compound & case & theory & remark & core-level Si 2p3/2 binding energy (from the vacuum level of the adsorbate-free surface, calibrated to one measured line) [eV] & core-level Si 2p3/2 binding-energy shift (relative to the substrate's own line) [eV] & initial-state part of the Si 2p3/2 shift (relative to the substrate's own line) [eV] & final-state (screening) part of the Si 2p3/2 shift (relative to the substrate's own line) [eV] \\
\hline
clean β-Si$_3$N$_4$(0001) surface & surface Si atom (bonded to 3 N, and to O of the adsorbate; 0.3 Å below the adsorbate-free surface's top heavy atom; Si-N 1.62 to 1.78 Å, Si-adsorbate O 1.69 Å; one of 2 alike) beside reacted dicobalt hexacarbonyl tert-butylacetylene (split into C12H9Co2O6 (on N and Si) and H (on N)), coverage 0.67 per nm² & r2SCAN ΔSCF on r2SCAN+rVV10 geometries & its lab check passed, but had no case like this; the surface is metastable, as it has a lower form; other products may be lower & 106.61 & -0.20 & -0.28 & 0.08 \\